[HISS] Ti₃Cu₂Al₄ [C2/m], (001) facet, 13.5 Å thick: computed band gap = 0.00 eV
[HSE06] BaCaZnAs2 [Cmc21], (110) surface, 8.4 Å film: electron affinity = 1.66 eV
[PBEsol] In2NAs [Pmc21], (110) surface, 10.1 Å film: electron affinity = 4.52 eV
[LDA] Mg4Zn2CoNiF16 [P-1] (remark: doubtful: it includes the strain energy of another functional's geometry): energy of mixing from Mg2ZnCoF8 and Mg2ZnNiF8 in the P-1 structure = 0.140 meV/atom
[r2SCAN+rVV10] ScGeSb₃Te₇ [P3m1]: lattice constant a = 4.234 Å, lattice constant c = 24.10 Å
[BLYP+D3] RbTlS [P3m1], (11-20) facet, 6.4 Å thick (remark: doubtful: it includes the strain energy of another functional's geometry): surface energy = 0.40 J/m²
[PET-OMat-S (machine-learned potential)] KAuCl₂ [C2/m], (100) facet, 12.2 Å thick: surface energy = 0.06 J/m²
[r2SCAN] LaAsS [Pnma], (010) surface, 5.9 Å film: surface energy = 1.31 J/m²
[MS-B86bl] Co₂Pt₂NiAl [C2/m] (remark: doubtful: it includes the strain energy of another functional's geometry): formation energy = -0.36 eV per atom
[HSE06] orthorhombic GdVO₃, (001) facet, 7.9 Å thick (remark: not the ground state): largest spin moment on one atom = 6.948 μB
[PBEsol+U] chalcopyrite CdSiAs2 [I-42d], Fe substituting for Si, 25% Fe: net spin moment of the cell = 4 μB, largest spin moment on one atom = 3.545 μB
[BEEF-vdW] Y₃Au₄Si₄ [Immm], neutral gold antisite on the silicon site (AuSi) (3-fold site), 33-atom supercell: density of states within about 0.4 eV of the Fermi level = 0.423 states/eV per atom
[r2SCAN+D3(BJ)] SbNbSe₄ [C2/m], two-dimensional structure, thickness 1 layer (remark: doubtful: the cells may differ in a second way, such as a distortion that only some of them made, so their differences needn't come from the stated change): density of states within about 0.2 eV of the Fermi level = 0.182 states/eV per atom
[r2SCAN+rVV10] ordered AlP₀.₂₅As₀.₇₅ [I-42m], neutral aluminum antisite on the phosphorus site (AlP), 64-atom supercell: computed widest gap near the Fermi level = 0.372 eV, computed gap between filled and empty levels = 0.000 eV
[HSE06] Hf6GaBi2 [P-62m], (10-10) surface, 6.6 Å film (remark: doubtful: it includes the strain energy of another functional's geometry): surface energy = 1.45 J/m²
[HISS] Ti₂ZnGe₃, slab model of the (110) surface, ~8 Å thick, indexed on the ordered crystal's axes, outermost Ti replaced by Hf: density of states within about 0.2 eV of the Fermi level = 0.286 states/eV per atom